{"formula": "amorphous-phase InGaZnO4", "case": "O atom (bonded to 1 In, 1 Ga and 2 Zn; 3.47 Å from the defect) at interstitial H (charge +1; as a hydroxyl; nearest metals Zn at 2.3 Å, In at 2.5 Å, Zn at 2.6 Å, Ga at 2.6 Å and Zn at 2.8 Å)", "xc": "LAK on r²SCAN geometries", "remark": "such values missed their lab check; a learned potential made the glass", "¹⁷O C_Q [MHz]": 3.50}